Calculated properties

Nb3Au2, (001)-oriented film, ~8 Å thick, outermost Au replaced by Hg by GGA-PBE -> theoretical band gap 0.00 eV
MgSe2O5 [Pbcn], In substituting for Se, 1 in 8 by GGA-PBEsol -> lattice constant a 7.211 Å, lattice constant b 10.49 Å, lattice constant c 5.881 Å, mean distance from the doped site to its 3 nearest neighbours 2.052 Å, change in volume per atom 4.146 %